PBEsol + Boltzmann transport with a constant mean free path run on L12 Ni3Sn, structure optimized with r2SCAN (remark: not checked against measurements) finished: orbital MR (B ⊥ I, Bλ = 100 T nm, three-axis average) = 1.4 %, orbital MR (B ⊥ I, Bλ = 1000 T nm, three-axis average) = 46 %, longitudinal orbital magnetoresistance Δρ/ρ at Bℓ = 100 T nm, averaged over three axes = 0.44 %, longitudinal orbital magnetoresistance Δρ/ρ at Bℓ = 1000 T nm, averaged over three axes = 6.8 %